| Formula | Space group | measured | Method | Result |
|---|---|---|---|---|
| orthorhombic zirconia | Pnma, No. 62 | ZrO2 (P21/c): cohesive energy = 7.59 eV per atom (atomization enthalpy at 298 K, from measured heats, thermochemical cycle); ZrO2 (monoclinic, P21/c): density = 5.83 g/cm³ (theoretical (fully dense)) | r²SCAN | density 4.74 g/cm³; energy above competing phases 144 meV/atom; cohesive energy 7.39 eV/atom |
| monoclinic (S2F3)(AsF6) | P21, No. 4 | - | r2SCAN+D4 | energy of formation -1.8 eV per atom |
| tetragonal BaMg4GeAs2 | P4/mmm, No. 123 | - | Slack's formula on r2SCAN+rVV10's elastic constants | lattice thermal conductivity at 300 K by Slack's formula 2.9 W/(m K) |
| tetragonal HfNi2B2C | I4/mmm, No. 139 | - | r²SCAN | energy of formation -0.4 eV per atom |